DFT results

Formula & Symmetry & System & Theory & Result & experimental value \\
\hline
ordered W₀.₇₅Mo₀.₂₅ & Pmm2 & - & r2SCAN+rVV10+SOC & volume 16.0 Å3/atom & - \\
Bi₂O₂Se & I4/mmm & (100) in-plane biaxial strain of +3% & HSE06 hybrid DFT & theoretical minimum direct band gap 1.739 eV; elastic strain energy 14.89 meV atom⁻¹; mean in-plane normal stress in the tension-positive convention 4.180 GPa & - \\
SiGe & Imm2 & - & PET-OMat-S (machine-learned potential) & softest optical mode frequency at q = 0 (negative if unstable) 96.05 cm⁻¹ & - \\
BeZn₃S₄ & I4̄2m & - & r2SCAN meta-GGA & calculated density 3.814 g/cm^3; average distance from each atom to its closest neighbor 2.204 Å; a 5.262 Å; lattice parameter c 10.48 Å; average distance between S and its 4 nearest neighbours 2.279 Å & - \\
HfSi5C6 & R3 & - & r2SCAN meta-GGA & static dielectric constant 13.1 & - \\
TiV₂TaC₄ & R3m & - & DFT (PBEsol) & volume 9.6 Å3/atom & - \\
Ti₂Nb₂Ru & R3̄m & - & rev-vdW-DF2 & formation enthalpy -0.21 eV per atom & - \\
MgBePb2P4 & I-4 & - & PBEsol+D3(BJ) & theoretical minimum direct band gap 0.247 eV & - \\
CO₂ & R3̄m & - & G0W0+BSE & lowest direct exciton binding energy 5.166 eV; energy of the first bright exciton 10.29 eV; 589 nm refractive index with excitonic contributions included 1.428 & CO2 (solid, Pa-3): refractive index 1.41 (at 589 nm) \\
AlZn₂SbSO₅ & P1 & - & HSE06 hybrid DFT & theoretical band-gap energy 2.41 eV & - \\
PoSe₂ & C2/m & - & r2SCAN+D3(BJ) & calculated density 6.932 g/cm^3; average distance from each atom to its closest neighbor 2.585 Å; a 8.012 Å; unit-cell edge length b 4.052 Å; lattice parameter c 5.422 Å; conventional unit cell angle β 92.67 ° & - \\
CaO & Pm-3m & - & OFR2 & relative energy (rocksalt phase = 0) 466.6 meV atom⁻¹ & - \\
AuGeAs₂ & C2/m & (100) in-plane biaxial strain of +3% & r2SCAN meta-GGA & volume 21.3 Å3/atom & - \\
V₅Ni & P2/m & - & DFT-LDA & formation enthalpy -0.07 eV per atom & - \\
MgPdCuSi & F4̄3m & - & DFT-LDA & softest optical mode frequency at q = 0 (negative if unstable) 112.5 cm⁻¹ & - \\
CaMgPH & P4/nmm & - & PET-OMAD-S (machine-learned potential) & softest optical mode frequency at q = 0 (negative if unstable) 103.7 cm⁻¹ & - \\